Y+Ta co-substituted Hf$_{0.5}$Zr$_{0.5}$O$_{2}$ with the tetragonal P42/nmc structure (cation-site fractions: 12.5% Y, 12.5% Ta), zero external stress, random alloy modelled by one Hf$_{12}$Zr$_{12}$Y$_{4}$Ta$_{4}$O$_{64}$ SQS by HSE (remark: the same calculation in r2SCAN+rVV10 missed its lab check) => ⟨ε^S⟩, static relative permittivity 39.6, lowest eigenvalue of the clamped static dielectric tensor 22.8, intermediate principal static κ at fixed strain 42.7, largest principal static dielectric constant at fixed strain 53.3
a single Ir adatom at a B step (with a triangular microfacet), with Ni in every second site of its edge, of Ir(111) by transition-state theory on RPBE with PBEsol's prefactor (remark: the same calculation in r2SCAN+rVV10 missed its lab check on barriers; the adatom is metastable, as it's lower once it enters or rearranges the surface; the added element's arrangement is assumed) => edge-diffusion jump rate per path along the base of the step at 25 °C 0.0042 s⁻¹, edge-diffusion jump rate per path along the base of the step at 100 °C 3.5 s⁻¹, edge-diffusion jump rate per path along the base of the step at 250 °C 7700 s⁻¹, edge-diffusion jump rate per path along the base of the step at 400 °C 540000 s⁻¹
amorphous phase of InGaZnO$_{4}$ (3 K/ps quench), In atom (bonded to 6 O and 1 H; to 7 O without the defect; 2.02 Å from the defect) at an O vacancy holding one H (charge +1; as H on metal; the missing O was bonded to 3 In and 1 Zn; nearest metals In at 2.1 Å, In at 2.1 Å, In at 2.5 Å, Zn at 2.7 Å and Ga at 3.1 Å) by r²SCAN (remark: such values missed their lab check, which had only other elements; a learned potential made the glass) => ¹¹⁵In NMR quadrupolar coupling parameter C_Q -73 MHz, quadrupolar asymmetry 0.31
reaction HI* → H* + I* on N-terminated ε-TaN(10-11) by optB88-vdW//rev-vdW-DF2 (remark: not checked against measurements) => reaction energy E$_{rxn}$, non-interacting separate adsorbates -2.54 eV
gaseous GeH3F, name: fluorogermane by binary-encounter-Bethe (BEB) theory on Hartree-Fock orbitals with an ωB97M-V threshold (remark: not checked against measurements) => total electron-impact ionization cross section at 200 eV 4.09 Å², total electron-impact ionization cross section at 500 eV 2.45 Å², total electron-impact ionization cross section at 1000 eV 1.50 Å²
O_i in a-In-Ga-Zn-O (In:Ga:Zn = 1:1:2), at a site where it rests at charge 0 as a peroxide ion, with O bonded to Ga at 1.90 Å, In at 2.47 Å, and O bonded to Ga at 1.89 Å, Zn at 2.03 Å, Fermi level at the conduction band minimum, against ½O2 by r²SCAN (remark: a learned potential made the glass; not checked against measurements, and a related check on crystals missed; one site in one model; includes a lasting rearrangement of the glass) => defect formation energy E^f[X^q] for q = -2 -0.41 eV
ferroelectric orthorhombic hafnia, N$_{O}$ defect, charge 0, spin 1/2, on the O site with 3 Hf at a mean 2.10 Å, about C1 symmetry, nucleus: Hf with 1 N at 2.10 Å and 6 O at 2.11 to 2.24 Å, 2.1 Å from the atom with the most spin by r2SCAN on HSE06 geometries (remark: the electron may be partly the host's own; the isotropic part lacks core polarization) => isotropic component of the ¹⁷⁷Hf hyperfine tensor -28.7 MHz, axial hyperfine constant b of hafnium-177 with A∥ = a + 2b 0.63 MHz
the gas-phase reaction SnCl2 + NH3 → SnCl(NH2) + HCl by ωB97M(2)//PBE0-D3(BJ) (remark: not checked against measurements) => reaction enthalpy at 298 K 75.3 kJ mol⁻¹
Σ99(771)[1$\bar{1}$0] symmetric tilt GB in fcc Rh by GGA-PBEsol (remark: not checked against measurements; a lower structure may exist; may depend on the cell's size) => work of separation into two free surfaces 4.55 J m-2
Gd,Sc-codoped t-HfO$_{2}$ (P42/nmc) with 3.12% Gd and 3.12% Sc on the cation sublattice and 1.56% of O sites vacant for charge compensation, zero external stress, random alloy modelled by one Hf$_{30}$GdScO$_{63}$ SQS by HSE (remark: the same calculation in r2SCAN+rVV10 missed its lab check; the tetragonal cell is distorted, and is tetragonal only on average) => ⟨ε^S⟩, static relative permittivity 31.8, lowest eigenvalue of the clamped static dielectric tensor 19.0, intermediate principal static κ at fixed strain 33.0, largest principal static dielectric constant at fixed strain 43.4
a free-standing (001) film of 6 cation layers cut from polar orthorhombic (Pca21) ZrO2, polar axis c, with 1 NH3 taken up on each face per 27 Å² cell, faces named by its polarization as cut by LDA on r2SCAN+rVV10 geometries (remark: not checked against measurements; the film left that phase as it relaxed, and what it became depends on the search; sensitive to the arrangement of H) => vacuum level of the positively polarized surface relative to the negatively polarized surface 0.00 eV
zinc-blende SiGe, Se$_{Si}$ defect, chemically ordered alloy, total spin moment of 1 μ_B in the +1 charge state and 0 μ_B in the 0 charge state by HSE (remark: such values missed their lab check) => E(q = +1, R$_{eq}$ of q = 0) − E(q = +1, R$_{eq}$ of q = +1) 0.02 eV, mean number of phonons emitted (Huang–Rhys factor) on relaxing in charge state +1 from the charge 0 geometry 0.92, ħΩ (charge +1, +1/0 configuration coordinate) 27 meV, E(q = 0, R$_{eq}$ of q = +1) − E(q = 0, R$_{eq}$ of q = 0) 0.02 eV, mean number of phonons emitted (Huang–Rhys factor) on relaxing in charge state 0 from the charge +1 geometry 0.90, ħΩ (charge 0, +1/0 configuration coordinate) 27 meV